First-principles data

isolated neutral Al–Y diatomic system, lowest electronic state found, interaction energy divided by the bare nuclear Coulomb repulsion by scalar-relativistic r2SCAN (remark: not checked against measurements) -> interatomic screening function at 1.8 Å separation 0.00108, interatomic screening function at 2 Å separation 0.000432, interatomic screening function at 2.2 Å separation -1.56e-05, interatomic screening function at 2.4 Å separation -0.000348
isolated neutral K–Rh diatomic system, lowest electronic state found, interaction energy divided by the bare nuclear Coulomb repulsion by scalar-relativistic r2SCAN (remark: not checked against measurements) -> interatomic screening function at 2 Å separation -2.94e-05, interatomic screening function at 2.2 Å separation -0.000122